## CrZnSn2O6 [No. 146]
DFT (r2SCAN) results
lowest optical phonon at the zone centre (negative if imaginary): 106.2 cm⁻¹

## HfTaGaC [P-3m1], -0.5% biaxial strain in the (11-20) plane
PET-MAD-S 1.6 (machine-learned potential) results
lowest optical phonon at the zone centre (negative if imaginary): 60.01 cm⁻¹

## Y2CoPtC [No. 123]
DFT-PBEsol results
lowest optical phonon at the zone centre (negative if imaginary): 17.02 cm⁻¹

## Ca3N2 [No. 164], -2.4% isotropic strain within the (10-10) plane
DFT-PBEsol results
lowest optical phonon at the zone centre (negative if imaginary): 114.2 cm⁻¹

## Hf3NbNi2 [Fmm2]
DFT (r2SCAN) results
lowest optical phonon at the zone centre (negative if imaginary): 99.29 cm⁻¹

## Ba2CdWO6 [No. 87], at 4 GPa
DFT-PBEsol results
lowest optical phonon at the zone centre (negative if imaginary): 52.79 cm⁻¹

## Cs2GeP2 [No. 72], -1.2% isotropic strain within the (100) plane
DFT-PBEsol results
lowest optical phonon at the zone centre (negative if imaginary): 40.86 cm⁻¹

## H4SnP2F2 [No. 12], -1% isotropic strain within the (001) plane
HSE06+D3(BJ) results
lowest optical phonon at the zone centre (negative if imaginary): 69.40 cm⁻¹